Computed values

formula & space group & case & theory & remark & result \\
\hline
TeTi & P4/nmm, no. 129 & sheet, layer count 1 & HSE06+D3(BJ) & - & near-Fermi-level density of states (DOS, window half-width ≈ 0.2 eV) 0.554 states/eV per atom \\
HfNZr$_{2}$ & Cmc2$_{1}$, no. 36 & - & HSEsol & - & near-Fermi-level density of states (DOS, window half-width ≈ 0.2 eV) 0.425 states/eV per atom \\
HfN$_{5}$Ti$_{2}$V$_{2}$(110) surface & I4/mmm, no. 139 & slab thickness = 8.5 Å & DFT (r2SCAN) & - & near-Fermi-level density of states (DOS, window half-width ≈ 0.2 eV) 0.517 states/eV per atom \\
HoNi2Ge2(100) surface & I4/mmm, #139 & thickness t = 4.0 Å & PBEsol+SOC & not the ground state & near-Fermi-level density of states (DOS, window half-width ≈ 0.2 eV) 1.316 states/eV per atom; highest spin magnetic moment among all atomic sites 3.352 μB; largest single-atom μ$_{orb}$ (magnitude) 3.655 μB \\
ScGe & Pnma & (001) surface, 5.4 Å film & DFT-PBEsol & - & near-Fermi-level density of states (DOS, window half-width ≈ 0.2 eV) 0.960 states/eV per atom \\
Mg4ScZn5 & P4/mmm & (101) surface, 12.8 Å film & HISS & doubtful & near-Fermi-level density of states (DOS, window half-width ≈ 0.2 eV) 0.353 states/eV per atom \\
CuHfSi$_{2}$ & - & (100) film, ~7 Å thick, outermost Cu replaced by Au & SOGGA & - & near-Fermi-level density of states (DOS, window half-width ≈ 0.2 eV) 0.543 states/eV per atom \\
VP4 & C2/m & (001) surface, 14.6 Å film & r²SCAN+rVV10 & - & near-Fermi-level density of states (DOS, window half-width ≈ 0.2 eV) 0.308 states/eV per atom \\
ZrInSb2 & Amm2 & (010) surface, 7.9 Å film & DFT-PBEsol & - & near-Fermi-level density of states (DOS, window half-width ≈ 0.2 eV) 0.395 states/eV per atom \\
PtRh$_{4}$Ta$_{5}$ & P4/mmm, no. 123 & - & DFT-PBEsol & - & near-Fermi-level density of states (DOS, window half-width ≈ 0.2 eV) 0.712 states/eV per atom \\
Nb5Ni & Cmmm & (100) surface, 9.1 Å film & DFT (r2SCAN) & - & near-Fermi-level density of states (DOS, window half-width ≈ 0.2 eV) 1.141 states/eV per atom \\
AsNb$_{2}$P(010) surface & Imm2, no. 44 & slab thickness = 10.2 Å & DFT-PBEsol & - & near-Fermi-level density of states (DOS, window half-width ≈ 0.2 eV) 0.601 states/eV per atom \\
IrPd$_{2}$Zn$_{5}$(100) surface & I4/mmm, no. 139 & slab thickness = 5.8 Å & r²SCAN+D3(BJ) & doubtful & near-Fermi-level density of states (DOS, window half-width ≈ 0.2 eV) 0.336 states/eV per atom \\
Pt5NiCu4 & P4/mmm & (110) surface, 5.8 Å film & DFT (r2SCAN) & doubtful & near-Fermi-level density of states (DOS, window half-width ≈ 0.2 eV) 0.864 states/eV per atom \\
PTe$_{2}$Y$_{3}$(10$\bar{1}$0) surface & P$\bar{3}$m1, no. 164 & slab thickness = 3.6 Å & DFT (r2SCAN) & doubtful & near-Fermi-level density of states (DOS, window half-width ≈ 0.2 eV) 0.632 states/eV per atom \\
HfMoN$_{4}$Ti$_{2}$ & P$\bar{3}$m1, no. 164 & - & optB88-vdW & - & near-Fermi-level density of states (DOS, window half-width ≈ 0.2 eV) 0.455 states/eV per atom \\
Hf2TaS4Se2 & C2/m & sheet, 4 layers & r²SCAN+D3(BJ) & - & near-Fermi-level density of states (DOS, window half-width ≈ 0.2 eV) 0.331 states/eV per atom \\
Au5Cu & Cmmm & (100) surface, 9.8 Å film & r²SCAN+D3(BJ)-ATM & doubtful & near-Fermi-level density of states (DOS, window half-width ≈ 0.2 eV) 0.319 states/eV per atom \\
Rh2NiZn3 & P-3m1 & (10-10) surface, 3.6 Å film & r²SCAN+rVV10 & - & near-Fermi-level density of states (DOS, window half-width ≈ 0.2 eV) 1.156 states/eV per atom \\
Fe$_{3}$Sn(111) surface & Pm$\bar{3}$m, no. 221 & slab thickness = 4.3 Å & DFT (r2SCAN) & - & near-Fermi-level density of states (DOS, window half-width ≈ 0.2 eV) 0.791 states/eV per atom; spin polarization ratio near the Fermi energy -47.53 %; highest spin magnetic moment among all atomic sites 2.938 μB \\
Sr2ZnGeN & P21/m & (010) surface, 5.6 Å film & r²SCAN+D3(BJ)-ATM & - & near-Fermi-level density of states (DOS, window half-width ≈ 0.2 eV) 0.274 states/eV per atom \\
AlInZr$_{2}$(110) surface & P4/mmm, no. 123 & slab thickness = 6.5 Å & HISS & - & near-Fermi-level density of states (DOS, window half-width ≈ 0.2 eV) 0.628 states/eV per atom \\
BNTi$_{2}$(100) surface & Cmcm, no. 63 & slab thickness = 7.8 Å & DFT (r2SCAN) & - & near-Fermi-level density of states (DOS, window half-width ≈ 0.2 eV) 0.477 states/eV per atom \\
Ni2CuIn2 & P-3m1 & (10-10) surface, 10.7 Å film & DFT-PBEsol & - & near-Fermi-level density of states (DOS, window half-width ≈ 0.2 eV) 0.565 states/eV per atom \\